Computed values

According to r²SCAN, a single interstitial Y atom in a-Ru50Ti50 (starting positions at the largest voids, after relaxation, mean over sites) (remark: a learned potential made the glass) has a Bader charge of Y (at the easiest hop's saddle) of 1.32 e, a Bader volume of Y (at the easiest hop's saddle) of 15.1 Å³, a magnetic moment of Y (at the easiest hop's saddle) of 0 μB and a distance from Y to its nearest atom (at the easiest hop's saddle) of 2.65 Å.